## a-Si3N4 with 4.3 NH2/nm² and 4.3 NH/nm², HfI4 adsorbed on a full inhibitor layer of acetylacetone (enol) (bound by Hacac + NH2* → C5H7O2* + NH3; 3.4 per nm²), less one molecule per cell,, slab cell with a surface area of 1.16 nm²
HSE06-D3(BJ)//r2SCAN+rVV10 results
remark: not checked against measurements; one patch of a glass that a learned potential made; the slab has a lower form
molecular ΔE_ads (negative for binding): -1.79 eV

## methylated amorphous SiO2 (a model of SiOCH), with 2.8 Si-CH3 and 1.4 OH per nm², H2 adsorbed on a full inhibitor layer of pivalic acid (bound by tBuCOOH + OH* → C5H9O2* + H2O; 0.7 per nm²), 1.45 nm² cell
rev-vdW-DF2//r2SCAN+rVV10 results
remark: r2SCAN+rVV10 missed its lab check on layers' densities and losses; one patch of a glass that a learned potential made; the slab may have a lower form
molecular ΔE_ads (negative for binding): -0.11 eV

## clean W(110), Mo(CO)6 adsorbed, slab cell with a surface area of 1.13 nm²
RPBE//r2SCAN+rVV10 results
remark: not checked against measurements; the adsorbed molecule has a nearly broken bond
molecular ΔE_ads (negative for binding): -2.29 eV

## amorphous Al2O3 with 7.2 OH per nm², HfCl4 adsorbed, 1.11 nm² cell
r2SCAN+rVV10 results
remark: not checked against measurements; includes a surface proton's move; one patch of a glass that a learned potential made; the slab has a lower form
molecular ΔE_ads (negative for binding): -2.61 eV

## a-WO3 surface (4.1 OH nm⁻²) representing the native oxide of tungsten, Mo(C6H6)2 adsorbed, slab cell with a surface area of 1.46 nm²
r2SCAN+rVV10 results
remark: not checked against measurements; a structure isn't fully relaxed; an electron probably moves on adsorption; may be too low, as electrons probably enter the slab's coarsely sampled conduction band; one patch of a glass that a learned potential made; the adsorbed molecule is an ion
molecular ΔE_ads (negative for binding): -1.50 eV

## clean Ru(0001), hexafluoroacetylacetone (enol) adsorbed, slab cell with a surface area of 1.01 nm²
RPBE//r2SCAN+rVV10 results
remark: not checked against measurements
molecular ΔE_ads (negative for binding): 0.00 eV

## clean Mo(110), HfCl4 adsorbed on a full inhibitor layer of bis(dimethylamino)dimethylsilane (bound by SiMe2(NMe2)2 → SiC6H17N2* + ½ H2; 2.0 per nm²), slab cell with a surface area of 1.54 nm²
r2SCAN+rVV10 results
remark: not checked against measurements; it binds more strongly between the inhibitors
molecular ΔE_ads (negative for binding): -0.52 eV

## clean Cu(111), tricarbonyl(trimethylenemethane)ruthenium adsorbed on a full inhibitor layer of 1,3-dimethylimidazol-2-ylidene (bound by IMe → C5H7N2* + ½ H2; 3.4 per nm²), less one molecule per cell,, slab cell with a surface area of 1.48 nm²
optB88-vdW//r2SCAN+rVV10 results
remark: not checked against measurements
molecular ΔE_ads (negative for binding): -0.68 eV

## clean (100) surface of TiN, dicarbonyl(methylcyclopentadienyl)(nitrosyl)molybdenum adsorbed on a full inhibitor layer of acetylacetone (enol) (bound by Hacac → C5H7O2* + ½ H2; 3.4 per nm²), less one molecule per cell,, slab cell with a surface area of 1.78 nm²
rev-vdW-DF2//r2SCAN+rVV10 results
remark: not checked against measurements; it binds more strongly between the inhibitors
molecular ΔE_ads (negative for binding): -0.45 eV

## hydroxylated monoclinic ZrO2(-111), with 4.5 bridging OH per nm², bis(ethylcyclopentadienyl)ruthenium adsorbed on a full inhibitor layer of acetic acid (bound by AcOH + OH* → C2H3O2* + H2O; 4.5 per nm²), 1.33 nm² cell
optB88-vdW//r2SCAN+rVV10 results
remark: not checked against measurements
molecular ΔE_ads (negative for binding): -1.14 eV

## amorphous Ta2O5 with 4.7 OH per 100 Å² of surface, H2O adsorbed on a full inhibitor layer of acetic acid (bound by AcOH + OH* → C2H3O2* + H2O; 3.9 per nm²), slab cell with a surface area of 1.27 nm²
rev-vdW-DF2//r2SCAN+rVV10 results
remark: r2SCAN+rVV10 missed its lab check on layers' densities and losses; includes a rearrangement of the surface; one patch of a glass that a learned potential made; the reference surface relaxed to a lower form; the slab has a lower form
molecular ΔE_ads (negative for binding): -1.01 eV

## dimerized (100) face of Si0.5Ge0.5 (2×1 reconstruction, every dimer atom singly H-terminated), BCl3 adsorbed, slab cell with a surface area of 1.22 nm²
ωB97M-V//r2SCAN+rVV10 results
remark: not checked against measurements; one random arrangement of the alloy
molecular ΔE_ads (negative for binding): -0.36 eV